First-principles data

compound & space group & functional & result \\
\hline
InSr$_4$Ge$_3$ & Pmm2 & r²SCAN & plasma frequency ω$_p$ 2.27 eV; rms Fermi velocity ⟨v_F²⟩^(1/2) 5.23 ×10⁵ m/s; ρ·λ 51.9 ×10⁻¹⁶ Ω m²; minimum plasma frequency 0.56 eV; plasma frequency along the direction where it is highest 3.05 eV; ρ$_{0λ}$ along the best axis 27.2 ×10⁻¹⁶ Ω m² \\
In$_3$Au$_2$Ba$_8$ & Cmmm & r²SCAN & plasma frequency ω$_p$ 2.06 eV; rms Fermi velocity ⟨v_F²⟩^(1/2) 2.65 ×10⁵ m/s; ρ·λ 33.8 ×10⁻¹⁶ Ω m²; minimum plasma frequency 1.85 eV; plasma frequency along the direction where it is highest 2.30 eV; ρ$_{0λ}$ along the best axis 28.3 ×10⁻¹⁶ Ω m² \\
ZnCu$_6$Pt$_5$ & Immm & r²SCAN & plasma frequency ω$_p$ 5.18 eV; rms Fermi velocity ⟨v_F²⟩^(1/2) 6.05 ×10⁵ m/s; ρ·λ 12.0 ×10⁻¹⁶ Ω m²; minimum plasma frequency 4.65 eV; plasma frequency along the direction where it is highest 5.98 eV; ρ$_{0λ}$ along the best axis 9.25 ×10⁻¹⁶ Ω m² \\
BiIn$_3$Mg & P$\bar{1}$ & r2SCAN+rVV10 & plasma frequency ω$_p$ 5.86 eV; rms Fermi velocity ⟨v_F²⟩^(1/2) 9.43 ×10⁵ m/s; ρ·λ 14.2 ×10⁻¹⁶ Ω m²; minimum plasma frequency 4.64 eV; plasma frequency along the direction where it is highest 6.50 eV; ρ$_{0λ}$ along the best axis 11.7 ×10⁻¹⁶ Ω m² \\
ZrHfMg & I4mm & r²SCAN & plasma frequency ω$_p$ 3.13 eV; rms Fermi velocity ⟨v_F²⟩^(1/2) 3.90 ×10⁵ m/s; ρ·λ 22.2 ×10⁻¹⁶ Ω m²; minimum plasma frequency 2.33 eV; plasma frequency along the direction where it is highest 3.46 eV; ρ$_{0λ}$ along the best axis 17.9 ×10⁻¹⁶ Ω m² \\
Au$_2$RhBa$_4$ & C2/m & r²SCAN & plasma frequency ω$_p$ 2.46 eV; rms Fermi velocity ⟨v_F²⟩^(1/2) 3.50 ×10⁵ m/s; ρ·λ 30.6 ×10⁻¹⁶ Ω m²; minimum plasma frequency 2.29 eV; plasma frequency along the direction where it is highest 2.65 eV; ρ$_{0λ}$ along the best axis 27.7 ×10⁻¹⁶ Ω m² \\
Ga$_3$Pt$_2$MgCa$_2$ & Cm & r²SCAN & plasma frequency ω$_p$ 4.22 eV; rms Fermi velocity ⟨v_F²⟩^(1/2) 5.76 ×10⁵ m/s; ρ·λ 17.1 ×10⁻¹⁶ Ω m²; minimum plasma frequency 3.06 eV; plasma frequency along the direction where it is highest 4.95 eV; ρ$_{0λ}$ along the best axis 12.1 ×10⁻¹⁶ Ω m² \\
Sn$_2$InSc & P4/mmm & r²SCAN & plasma frequency ω$_p$ 5.69 eV; rms Fermi velocity ⟨v_F²⟩^(1/2) 7.50 ×10⁵ m/s; ρ·λ 12.2 ×10⁻¹⁶ Ω m²; minimum plasma frequency 5.54 eV; plasma frequency along the direction where it is highest 5.77 eV; ρ$_{0λ}$ along the best axis 12.0 ×10⁻¹⁶ Ω m² \\
CrFe2CoP2 & Pmc21 & r²SCAN & plasma frequency ω$_p$ 0.81 eV; rms Fermi velocity ⟨v_F²⟩^(1/2) 0.85 ×10⁵ m/s; ρ·λ 67.9 ×10⁻¹⁶ Ω m²; minimum plasma frequency 0.61 eV; plasma frequency along the direction where it is highest 0.98 eV; ρ$_{0λ}$ along the best axis 49.5 ×10⁻¹⁶ Ω m² \\
InMgBa$_2$ & Cmcm & r²SCAN & plasma frequency ω$_p$ 2.19 eV; rms Fermi velocity ⟨v_F²⟩^(1/2) 3.43 ×10⁵ m/s; ρ·λ 37.6 ×10⁻¹⁶ Ω m²; minimum plasma frequency 1.44 eV; plasma frequency along the direction where it is highest 2.70 eV; ρ$_{0λ}$ along the best axis 27.1 ×10⁻¹⁶ Ω m² \\
Mn$_2$Zr$_3$Mg & P4/mmm & r²SCAN & plasma frequency ω$_p$ 4.15 eV; rms Fermi velocity ⟨v_F²⟩^(1/2) 4.39 ×10⁵ m/s; ρ·λ 13.1 ×10⁻¹⁶ Ω m²; minimum plasma frequency 3.47 eV; plasma frequency along the direction where it is highest 4.45 eV; ρ$_{0λ}$ along the best axis 11.4 ×10⁻¹⁶ Ω m² \\
GaMn$_4$Hf & F$\bar{4}$3m & r²SCAN & plasma frequency ω$_p$ 2.00 eV; rms Fermi velocity ⟨v_F²⟩^(1/2) 1.95 ×10⁵ m/s; ρ·λ 26.8 ×10⁻¹⁶ Ω m² \\
Sc2RhGa & P4/mmm & r²SCAN & plasma frequency ω$_p$ 4.64 eV; rms Fermi velocity ⟨v_F²⟩^(1/2) 5.27 ×10⁵ m/s; ρ·λ 12.8 ×10⁻¹⁶ Ω m²; minimum plasma frequency 4.57 eV; plasma frequency along the direction where it is highest 4.79 eV; ρ$_{0λ}$ along the best axis 12.7 ×10⁻¹⁶ Ω m² \\
AuPtYLa & Amm2 & r²SCAN & plasma frequency ω$_p$ 4.31 eV; rms Fermi velocity ⟨v_F²⟩^(1/2) 5.17 ×10⁵ m/s; ρ·λ 14.8 ×10⁻¹⁶ Ω m²; minimum plasma frequency 3.36 eV; plasma frequency along the direction where it is highest 4.73 eV; ρ$_{0λ}$ along the best axis 12.6 ×10⁻¹⁶ Ω m² \\
SrYAl4 & F-43m & r²SCAN & plasma frequency ω$_p$ 4.18 eV; rms Fermi velocity ⟨v_F²⟩^(1/2) 5.70 ×10⁵ m/s; ρ·λ 17.2 ×10⁻¹⁶ Ω m² \\
Co$_5$Ti$_7$Zr & Imm2 & r²SCAN & plasma frequency ω$_p$ 1.41 eV; rms Fermi velocity ⟨v_F²⟩^(1/2) 1.00 ×10⁵ m/s; ρ·λ 27.4 ×10⁻¹⁶ Ω m²; minimum plasma frequency 1.24 eV; plasma frequency along the direction where it is highest 1.49 eV; ρ$_{0λ}$ along the best axis 24.1 ×10⁻¹⁶ Ω m² \\
VAsO$_2$ & C2/m & r2SCAN+U & plasma frequency ω$_p$ 5.78 eV; rms Fermi velocity ⟨v_F²⟩^(1/2) 8.11 ×10⁵ m/s; ρ·λ 15.5 ×10⁻¹⁶ Ω m²; minimum plasma frequency 0.96 eV; plasma frequency along the direction where it is highest 7.27 eV; ρ$_{0λ}$ along the best axis 10.0 ×10⁻¹⁶ Ω m² \\
RuCaB$_4$ & Pbam & r²SCAN & plasma frequency ω$_p$ 2.86 eV; rms Fermi velocity ⟨v_F²⟩^(1/2) 3.14 ×10⁵ m/s; ρ·λ 19.7 ×10⁻¹⁶ Ω m²; minimum plasma frequency 1.71 eV; plasma frequency along the direction where it is highest 4.04 eV; ρ$_{0λ}$ along the best axis 9.93 ×10⁻¹⁶ Ω m² \\
HfMg$_3$Sc$_4$ & P4/mmm & r²SCAN & plasma frequency ω$_p$ 3.08 eV; rms Fermi velocity ⟨v_F²⟩^(1/2) 3.29 ×10⁵ m/s; ρ·λ 18.3 ×10⁻¹⁶ Ω m²; minimum plasma frequency 1.71 eV; plasma frequency along the direction where it is highest 3.57 eV; ρ$_{0λ}$ along the best axis 13.8 ×10⁻¹⁶ Ω m² \\
Pd$_2$IrY$_8$ & C2/m & r²SCAN & plasma frequency ω$_p$ 2.29 eV; rms Fermi velocity ⟨v_F²⟩^(1/2) 2.44 ×10⁵ m/s; ρ·λ 24.2 ×10⁻¹⁶ Ω m²; minimum plasma frequency 1.87 eV; plasma frequency along the direction where it is highest 2.73 eV; ρ$_{0λ}$ along the best axis 17.3 ×10⁻¹⁶ Ω m² \\
Al$_3$AgSc$_4$ & I4/mmm & r²SCAN & plasma frequency ω$_p$ 3.31 eV; rms Fermi velocity ⟨v_F²⟩^(1/2) 3.71 ×10⁵ m/s; ρ·λ 18.2 ×10⁻¹⁶ Ω m²; minimum plasma frequency 3.24 eV; plasma frequency along the direction where it is highest 3.34 eV; ρ$_{0λ}$ along the best axis 17.8 ×10⁻¹⁶ Ω m² \\
monoclinic FeCaO$_3$ & - & r2SCAN+U & plasma frequency ω$_p$ 0.94 eV; rms Fermi velocity ⟨v_F²⟩^(1/2) 2.48 ×10⁵ m/s; ρ·λ 149 ×10⁻¹⁶ Ω m²; minimum plasma frequency 0.91 eV; plasma frequency along the direction where it is highest 1.01 eV; ρ$_{0λ}$ along the best axis 137 ×10⁻¹⁶ Ω m² \\
Ga$_3$Zn$_2$Ba$_3$ & C2/m & r²SCAN & plasma frequency ω$_p$ 2.99 eV; rms Fermi velocity ⟨v_F²⟩^(1/2) 4.30 ×10⁵ m/s; ρ·λ 26.1 ×10⁻¹⁶ Ω m²; minimum plasma frequency 1.93 eV; plasma frequency along the direction where it is highest 4.08 eV; ρ$_{0λ}$ along the best axis 15.8 ×10⁻¹⁶ Ω m² \\
Zn$_2$Sc$_2$Y & P4/mbm & r²SCAN & plasma frequency ω$_p$ 2.54 eV; rms Fermi velocity ⟨v_F²⟩^(1/2) 3.01 ×10⁵ m/s; ρ·λ 26.0 ×10⁻¹⁶ Ω m²; minimum plasma frequency 1.80 eV; plasma frequency along the direction where it is highest 3.58 eV; ρ$_{0λ}$ along the best axis 14.5 ×10⁻¹⁶ Ω m² \\
ZrTi2AuC & P4/mmm & r²SCAN & plasma frequency ω$_p$ 2.71 eV; rms Fermi velocity ⟨v_F²⟩^(1/2) 3.38 ×10⁵ m/s; ρ·λ 24.6 ×10⁻¹⁶ Ω m²; minimum plasma frequency 2.63 eV; plasma frequency along the direction where it is highest 2.75 eV; ρ$_{0λ}$ along the best axis 22.8 ×10⁻¹⁶ Ω m² \\
Bi2ZnRhO6 & R3 & r²SCAN & plasma frequency ω$_p$ 1.18 eV; rms Fermi velocity ⟨v_F²⟩^(1/2) 1.83 ×10⁵ m/s; ρ·λ 67.0 ×10⁻¹⁶ Ω m²; minimum plasma frequency 0.82 eV; plasma frequency along the direction where it is highest 1.33 eV; ρ$_{0λ}$ along the best axis 53.8 ×10⁻¹⁶ Ω m² \\
Ca2LaZn2Ga2 & R-3m & r²SCAN & plasma frequency ω$_p$ 3.30 eV; rms Fermi velocity ⟨v_F²⟩^(1/2) 4.75 ×10⁵ m/s; ρ·λ 22.8 ×10⁻¹⁶ Ω m²; minimum plasma frequency 2.99 eV; plasma frequency along the direction where it is highest 3.84 eV; ρ$_{0λ}$ along the best axis 17.1 ×10⁻¹⁶ Ω m² \\
Os$_2$Sr$_6$ON$_6$ & R$\bar{3}$ & r²SCAN & plasma frequency ω$_p$ 0.52 eV; rms Fermi velocity ⟨v_F²⟩^(1/2) 0.86 ×10⁵ m/s; ρ·λ 185 ×10⁻¹⁶ Ω m²; minimum plasma frequency 0.23 eV; plasma frequency along the direction where it is highest 0.61 eV; ρ$_{0λ}$ along the best axis 135 ×10⁻¹⁶ Ω m² \\
Al$_4$CuPdSc$_2$ & Amm2 & r²SCAN & plasma frequency ω$_p$ 3.21 eV; rms Fermi velocity ⟨v_F²⟩^(1/2) 4.68 ×10⁵ m/s; ρ·λ 24.8 ×10⁻¹⁶ Ω m²; minimum plasma frequency 2.12 eV; plasma frequency along the direction where it is highest 3.79 eV; ρ$_{0λ}$ along the best axis 17.7 ×10⁻¹⁶ Ω m² \\
SnRh$_2$RuSc$_4$ & R$\bar{3}$m & r²SCAN & plasma frequency ω$_p$ 4.10 eV; rms Fermi velocity ⟨v_F²⟩^(1/2) 5.57 ×10⁵ m/s; ρ·λ 17.0 ×10⁻¹⁶ Ω m²; minimum plasma frequency 3.85 eV; plasma frequency along the direction where it is highest 4.22 eV; ρ$_{0λ}$ along the best axis 16.2 ×10⁻¹⁶ Ω m² \\
Zn$_2$MgSr & P6$_3$/mmc & r²SCAN & plasma frequency ω$_p$ 4.88 eV; rms Fermi velocity ⟨v_F²⟩^(1/2) 6.98 ×10⁵ m/s; ρ·λ 15.2 ×10⁻¹⁶ Ω m²; minimum plasma frequency 3.80 eV; plasma frequency along the direction where it is highest 5.33 eV; ρ$_{0λ}$ along the best axis 13.2 ×10⁻¹⁶ Ω m² \\
AlPd$_3$Y$_4$ & Pmm2 & r²SCAN & plasma frequency ω$_p$ 3.07 eV; rms Fermi velocity ⟨v_F²⟩^(1/2) 3.62 ×10⁵ m/s; ρ·λ 20.9 ×10⁻¹⁶ Ω m²; minimum plasma frequency 1.91 eV; plasma frequency along the direction where it is highest 3.96 eV; ρ$_{0λ}$ along the best axis 12.2 ×10⁻¹⁶ Ω m² \\